First-principles data

We ran r²SCAN on a (001)-oriented orthorhombic perovskite SnSrO₃ surface (#62) (5.7 Å thick film) and found that its surface energy per unit area is 1.22 J m-2. When fluorite NpO₂ is calculated with HLE16, the total magnetic moment per atom is 1.00 μ_B/atom. We ran GGA-PBEsol on monoclinic Pd₂SrBaTe₂ (#7) and found that its computed VBM–CBM gap is 0.16 eV. We ran TM on tetragonal PtLaMg (#129) and found that its mean density of states in a window of roughly ±0.4 eV centred on EF is 0.706 states/eV per atom.